[r2SCAN+rVV10] As2Te2S (R-3m): maximum phonon wavenumber = 259 1/cm, frequency of the highest longitudinal optical (LO) mode at the Γ point = 255 1/cm, first moment of the normalized phonon density of states = 122 1/cm, ΘD from the first moment of the phonon DOS = 235 K, largest frequency gap in the phonon band structure = 0 1/cm, zero-point vibrational energy (ZPVE) = 22.8 meV atom⁻¹
[r2SCAN with spin–orbit coupling] PdFeHf2Sb2 (I-42d, no. 122) (remark: The undoped crystal's own electrons and holes change the coefficient by 10 μV/K or more up to 10¹⁹ per cm³ at 900 K, and the second set's often at heavier doping and lower temperature too. Those values hang on the gap, and on giving electrons and holes the same relaxation time. HSE06 gives these bands a gap of 1.20 eV): intrinsic thermopower at 600 K = -180 uV/K, intrinsic thermopower at 900 K = -147 uV/K
[r²SCAN] ZnNiSc (Cmcm, no. 63): plasma frequency along the a axis = 5.7 eV, ωp (E ∥ b) = 4.2 eV, Drude plasma energy ħω_p in the c direction = 4.2 eV
[HSE06 with spin–orbit coupling] La3AgSnS7 (P63), electrons: Seebeck coefficient at 900 K and a carrier concentration of 1e+18 cm⁻³ = -707 uV/K, Seebeck coefficient at 900 K and a carrier concentration of 1e+19 cm⁻³ = -509 uV/K, Seebeck coefficient at 900 K and a carrier concentration of 1e+20 cm⁻³ = -313 uV/K, Seebeck coefficient at 900 K and a carrier concentration of 1e+21 cm⁻³ = -128 uV/K
[r2SCAN with spin–orbit coupling] In2Cu2SiS6 (Cc, no. 9) (remark: The undoped crystal's own electrons and holes change the coefficient by 10 μV/K or more up to 10¹⁸ per cm³ at 600 K and up to 10¹⁹ at 900 K, and the second set's often at heavier doping and lower temperature too. Those values, of which some even have their sign reversed, hang on the gap, and on giving electrons and holes the same relaxation time. r2SCAN usually makes a gap too narrow. HSE06 gives these bands a gap of 1.69 eV): intrinsic thermopower at 600 K with a scattering rate proportional to the density of states = -626 uV/K, intrinsic thermopower at 900 K with a scattering rate proportional to the density of states = -400 uV/K
[r²SCAN] Bi2Ca2O5 (P-1, no. 2): heat of formation = -2.17 eV/atom
[r²SCAN] Ga2CaP2 (P63/mmc, no. 194): high-frequency dielectric constant ε∞ = 10.4, ionic part of the relative permittivity = 5.72, refractive index (RI) = 3.23, double refraction = 0.076, R (below Eg) = 0.277, αe = 18.9 Å³ per formula unit
[HSE06 with spin–orbit coupling] ZnHfN2 (I41/amd), holes: Seebeck coefficient at 900 K and a carrier concentration of 1e+18 cm⁻³ = 697 uV/K, Seebeck coefficient at 900 K and a carrier concentration of 1e+19 cm⁻³ = 499 uV/K, Seebeck coefficient at 900 K and a carrier concentration of 1e+20 cm⁻³ = 303 uV/K, Seebeck coefficient at 900 K and a carrier concentration of 1e+21 cm⁻³ = 120 uV/K
[PBEsol with spin–orbit coupling] In5IrLa (P4/mmm, no. 123): phonon energy at 50% accumulation of the 77 K electrical resistivity = 10 meV
[r2SCAN+rVV10] AsTeCl (P3m1, no. 156), at 300 K: force from third-order IFCs as % of that from second-order IFCs at classical thermal displacements = 17, percent 4-phonon contribution to τ⁻¹ of heat-carrying phonons = 9, coherence contribution to lattice thermal conductivity in percent = 4
[r2SCAN+rVV10] NbS4 (C2/c, no. 15), at 300 K: median speed of heat-carrying phonons along the highest-κ direction = 3.4 km/s, κ-weighted median phonon lifetime for transport along the most conductive direction = 11 ps
[HSE06 with spin–orbit coupling] Sn2SrF6 (C2/c, no. 15), holes: Seebeck coefficient at 300 K and a carrier concentration of 1e+18 cm⁻³ = 697 uV/K, Seebeck coefficient at 300 K and a carrier concentration of 1e+19 cm⁻³ = 499 uV/K, Seebeck coefficient at 300 K and a carrier concentration of 1e+20 cm⁻³ = 302 uV/K, Seebeck coefficient at 300 K and a carrier concentration of 1e+21 cm⁻³ = 115 uV/K